Calculated properties

| formula | symmetry | method | remark | result |
|---|---|---|---|---|
| C54H58Sn2 | #2 | PET-OMAD-S+D3(BJ) (machine-learned potential) | without LO-TO splitting | ω_max(Γ) 3111 cm-1 |
| KSbF4 | #5 | r²SCAN | - | calculated VBM–CBM gap 4.79 eV |